monoclinic TlSb5S8 [Pc] by DFT (r2SCAN) → optical permittivity ε_opt 9.48
LiMgVO4 [I212121] by DFT (r2SCAN) → optical permittivity ε_opt 3.08, lowest zone-centre optical mode frequency 98 cm⁻¹, ω_max(Γ) with LO–TO splitting 937 cm⁻¹
orthorhombic BaCl2 by DFT (r2SCAN) → optical permittivity ε_opt 3.11
AcGaO3 [Cm] by DFT (PBEsol) → optical permittivity ε_opt 4.32, lowest zone-centre optical mode frequency 109 cm⁻¹, ω_max(Γ) with LO–TO splitting 710 cm⁻¹, summed width of the hyperbolic frequency windows 403 cm⁻¹, ω_min of the polar optical modes 109 cm⁻¹
NaLi2Zn3P3 [Imm2] by DFT (r2SCAN) → optical permittivity ε_opt 8.89
AgAsS2 [C2/c] by DFT (r2SCAN) → optical permittivity ε_opt 13.24
hexagonal ordered Sn0.5Si0.5 [P63mc] by HSE06+D3 → optical permittivity ε_opt 12.67, lowest zone-centre optical mode frequency 50 cm⁻¹, ω_max(Γ) with LO–TO splitting 371 cm⁻¹
TaO2(ClO2) [P321] by DFT (r2SCAN) → optical permittivity ε_opt 3.65
tetragonal CsCuBr2 [I-4m2] by DFT (r2SCAN) → optical permittivity ε_opt 3.75
LiZnI5 [P1] by DFT (r2SCAN) → optical permittivity ε_opt 4.33, lowest zone-centre optical mode frequency 24 cm⁻¹, ω_max(Γ) with LO–TO splitting 269 cm⁻¹
monoclinic FeP4 [P21/c] by DFT (r2SCAN) → optical permittivity ε_opt 17.37, lowest optical phonon frequency 176 cm⁻¹, ω_max(Γ) with LO–TO splitting 529 cm⁻¹, maximum refractive index n over all polarization directions 4.27, mean Born effective charge Z* of iron -4.73 e
monoclinic TlTaBr6 [C2/c] by DFT (r2SCAN) → optical permittivity ε_opt 5.00
TlTaBr5Cl3 [P1] by DFT (r2SCAN) → optical permittivity ε_opt 4.70
orthorhombic Ba2HgO3 [Immm] by DFT (r2SCAN) → optical permittivity ε_opt 5.38
tetragonal Na2WS4 [I-42m] by DFT (r2SCAN) → optical permittivity ε_opt 4.12, lowest optical phonon frequency 47 cm⁻¹, ω_max(Γ) with LO–TO splitting 476 cm⁻¹, frequency ω for in-phase motion of sodium and its periodic copies 138 cm⁻¹
β-GaO(OH) [Pmn21] by DFT (r2SCAN) → optical permittivity ε_opt 3.64
NaTaMoO6 [R3] by DFT (r2SCAN) → optical permittivity ε_opt 5.26, lowest zone-centre optical mode frequency 76 cm⁻¹, ω_max(Γ) with LO–TO splitting 983 cm⁻¹, mean polar phonon frequency 117 cm⁻¹
monoclinic LiSi5BO12 [P21] by DFT (r2SCAN) → optical permittivity ε_opt 2.13
cubic NaLi2Sb [Fm-3m] by hybrid DFT (HSE06) → optical permittivity ε_opt 7.99, lowest zone-centre optical mode frequency 140 cm⁻¹, ω_max(Γ) with LO–TO splitting 310 cm⁻¹
cubic Ac(HF2)3 [Pm-3] by hybrid DFT (HSE06) → optical permittivity ε_opt 2.22, lowest zone-centre optical mode frequency 98 cm⁻¹, ω_max(Γ) with LO–TO splitting 1756 cm⁻¹
orthorhombic Ba2ZrTe4 [Pbam] by DFT (r2SCAN) → optical permittivity ε_opt 8.32
orthorhombic ordered Hg0.5Cd0.5S [Ibam] by DFT (r2SCAN) → optical permittivity ε_opt 6.31
3C-GeC by DFT (r2SCAN) → optical permittivity ε_opt 7.55, lowest zone-centre optical mode frequency 672 cm⁻¹, ω_max(Γ) with LO–TO splitting 794 cm⁻¹, inverse effective dielectric constant (1/ε∞ − 1/ε_0) 0.0376
orthorhombic FeSiSe [Pmn21] by DFT (r2SCAN) → optical permittivity ε_opt 20.71, lowest optical phonon frequency 150 cm⁻¹, ω_max(Γ) with LO–TO splitting 472 cm⁻¹, maximum refractive index n over all polarization directions 4.76, mean Born effective charge Z* of iron -5.46 e